Compound & Space group & Case & Method & Remark & Result \\
\hline
CaPdSi & #14 & Co on the Pd site, 1 of 8 replaced & DFT-HSE06 & - & density of states within about 0.4 eV of the Fermi level 0.266 states/eV per atom \\
GeSSe & #25 & sheet, 1-layer & rVV10 & - & calculated band gap 0.22 eV \\
HfV2MoO10 & Pmn21 & - & DD-r2SCANH & - & calculated widest gap near the Fermi level 4.420 eV; calculated gap between filled and empty levels 4.420 eV \\
V$_{2}$SnO$_{6}$ & #162 & neutral missing vanadium atom, 27-atom cell, chemical potentials of the pure elements & AM05 & doubtful: it includes the strain energy of another functional's geometry & formation energy 3.82 eV \\